With r2SCAN+rVV10, we obtain for a Cl atom (in Cl3W; bonded to W) of reacted WCl5 (split into Cl3W (on Si) and 2 × Cl (on Si)) on clean Si(100)-p(2×2) surface with asymmetric dimers (at a coverage of 0.85/nm²) (remark: other products may be lower) a bond distance R(Cl–W) of 2.25 Å and a height relative to the topmost heavy atom of the surface before adsorption of 3.6 Å. Calculations on a Cl atom (bonded to W, and to Ti of the surface; one of 4 alike) of intact adsorbed WCl5 on clean C54-TiSi2(001) (at a coverage of 0.64/nm²) with r2SCAN+rVV10 (remark: the thin slab distorts; the surface is metastable, as it has a lower form; at best metastable, as a reacted form is lower) yield a bond distance R(Cl–W) of 2.62 Å, an interatomic distance of the Cl-Ti bond (adsorbate to substrate) of 2.64 Å and a height relative to the topmost heavy atom of the surface before adsorption of 2.3 Å.